Computed values

compound	symmetry	functional	absorption cross section per unit volume of a small sphere in water from 400 to 700 nm [μm²/μm³]	absorption cross section per unit volume of a small sphere in water from 700 to 1350 nm [μm²/μm³]
NbTcSi	P-62m, #189	r2SCAN meta-GGA	7.2	4.0